## V-phase Sc₂AlSi₂, cadmium incorporated on the aluminum sublattice, substituted fraction x = 1/6
PET-MAD-S 1.6 (machine-learned potential) results
substitution energy: 0.53 eV

## chalcopyrite copper indium sulfide, tantalum incorporated on the indium sublattice, substituted fraction x = 1/8
DFT (PBEsol) results
substitution energy: 1.09 eV

## Rb₂LaOsO₆ (Fm3̄m), barium incorporated on the lanthanum sublattice, substituted fraction x = 1/4
AM05 results
remark: doubtful: it includes the strain energy of another functional's geometry
substitution energy: 2.51 eV

## titanium orthosilicate (F4̄3m), gallium incorporated on the silicon sublattice, substituted fraction x = 1/4
DFT (r2SCAN) results
substitution energy: 5.98 eV

## HfSnS₃Se (P1̄), arsenic incorporated on the sulfur sublattice (site 1 of 3), substituted fraction x = 1/12
r2SCAN+rVV10 results
substitution energy: 2.22 eV

## AgGa3As2Se2 (P-4m2), Al substituting for Ga (next to 2 As and 2 Se), 1 in 12
SCAN+rVV10 results
remark: doubtful: it includes the strain energy of another functional's geometry
substitution energy: -0.67 eV

## Lu₂C₃N₆ (R32), arsenic incorporated on the nitrogen sublattice, substituted fraction x = 1/18
DFT (r2SCAN) results
substitution energy: 2.59 eV

## Ru₃Rh (P6₃/mmc), platinum incorporated on the ruthenium sublattice, substituted fraction x = 1/18
PET-OMat-S (machine-learned potential) results
substitution energy: 0.08 eV

## enargite-type copper thiophosphate, palladium incorporated on the copper sublattice (site 1 of 2), substituted fraction x = 1/12
mBEEF results
remark: doubtful: it includes the strain energy of another functional's geometry
substitution energy: 0.80 eV

## Sr₂CdO₃ (Imm2), zinc incorporated on the cadmium sublattice, substituted fraction x = 1/5
hybrid DFT (HSE06) results
remark: doubtful: it includes the strain energy of another functional's geometry
substitution energy: -0.49 eV

## B11 TiAg (P4/nmm), Y substituting for Ti, 1 in 16
hybrid DFT (HSE06) results
remark: doubtful: it includes the strain energy of another functional's geometry
substitution energy: 0.86 eV

## scandium(III) sulfide, selenium incorporated on the sulfur sublattice (3-fold site) in a sheet, substituted fraction x = 1/21
SevenNet-l3i5 (machine-learned potential) results
substitution energy: 0.32 eV

## RbKAuP (Ama2), sulfur incorporated on the phosphorus sublattice, substituted fraction x = 1/8
SevenNet-0 (machine-learned potential) results
substitution energy: -0.87 eV

## Ge₂Si₅C₅ (P3m1), tin incorporated on the silicon sublattice (site 3 of 5), substituted fraction x = 1/20
DFT-LDA results
remark: doubtful: it includes the strain energy of another functional's geometry
substitution energy: 0.67 eV

## enargite Cu₃AsS₄, molybdenum incorporated on the arsenic sublattice, substituted fraction x = 1/4
DFT (PBEsol) results
substitution energy: -0.91 eV

## NbS (P3m1), Zr substituting for Nb, 1 in 18
hybrid DFT (HSE06) results
substitution energy: -1.38 eV

## Sr₄IrO₆ (R3̄c), manganese incorporated on the iridium sublattice, substituted fraction x = 1/4
r2SCAN+rVV10 results
remark: doubtful: it includes the strain energy of another functional's geometry
substitution energy: -3.61 eV

## CuAuO₂ (I4₁22), cadmium incorporated on the gold sublattice, substituted fraction x = 1/8
PET-MAD-S 1.6 (machine-learned potential) results
substitution energy: -2.27 eV

## 4H-Ag (P63/mmc), Sb substituting for Ag (site 1 of 2), 1 in 36
DFT (r2SCAN) results
remark: doubtful
substitution energy: 0.11 eV

## V₆RhGa (Pm3̄), gold incorporated on the rhodium sublattice, substituted fraction x = 1/4
WC results
remark: doubtful: it includes the strain energy of another functional's geometry
substitution energy: 1.12 eV

## AgBiTe2 (R-3m), I substituting for Te, 1 in 14
hybrid DFT (HSE06) results
remark: doubtful: it includes the strain energy of another functional's geometry
substitution energy: 0.16 eV

## tetragonal Pt₃Al (P4/mbm), niobium incorporated on the platinum sublattice (site 3 of 3), substituted fraction x = 1/24
DFT (r2SCAN) results
substitution energy: -0.91 eV

## chalcopyrite magnesium silicon phosphide, silver incorporated on the magnesium sublattice, substituted fraction x = 1/10
SCAN+rVV10 results
remark: doubtful: it includes the strain energy of another functional's geometry
substitution energy: 2.29 eV

## Sc6Ge2PS3 (P-1), Se substituting for S (site 1 of 2), 1 in 9
hybrid DFT (HSE06) results
remark: doubtful: it includes the strain energy of another functional's geometry
substitution energy: 0.42 eV

## Ag4Sn2Se5 (C2/m), Bi substituting for Sn, 1 in 6
PET-OMAD-S (machine-learned potential) results
substitution energy: 0.07 eV

## MgRh₂PdB (P2/m), gold incorporated on the palladium sublattice, substituted fraction x = 1/6
DFT (PBEsol) results
substitution energy: 0.35 eV

## Y₃Sc₄N₇ (R3̄m), zirconium incorporated on the yttrium sublattice (site 1 of 2), substituted fraction x = 1/9
r2SCAN+D3(BJ) results
substitution energy: -0.75 eV

## VIr2Zn (P4/mmm), Ga substituting for Zn, 1 in 8
DFT (PBEsol) results
substitution energy: -0.61 eV

## stannite-type Cu₂ZnGeTe₄, lead incorporated on the copper sublattice, substituted fraction x = 1/8
DFT (PBEsol) results
substitution energy: 1.20 eV

## GaAl₂P₃ (P31m), tin incorporated on the gallium sublattice, substituted fraction x = 1/6
r2SCAN+D3(BJ) results
substitution energy: 1.96 eV

## HfTi₂B₄ (Immm), vanadium incorporated on the titanium sublattice, substituted fraction x = 1/10
MS0 results
remark: doubtful: it includes the strain energy of another functional's geometry
substitution energy: 0.24 eV

## SrPd₄In (F4̄3m), gold incorporated on the palladium sublattice, substituted fraction x = 1/16
r2SCAN+rVV10 results
substitution energy: -0.16 eV